First-principles data

Ga<sub>4</sub>PN<sub>3</sub> (P-43m) was studied in DFT (LDA), where its energy of mixing from GaP and GaN in the F-43m structure equals 208.9 meV/atom.